1. diamond cubic Si (Fd-3m), Sb on Si's site next to Te on Si's site, net spin 0 μB at charge +3 and 1 μB at charge +2: DD-r2SCAN (remark: the pair isn't bound at some charges; such barriers missed their lab check, and real ones can be far lower) Marcus capture barrier (electron capture at charge +3) 1.16 eV, classical capture barrier from the configuration-coordinate curves (hole capture at charge +2) 0.05 eV, Marcus capture barrier (hole capture at charge +2) 0.05 eV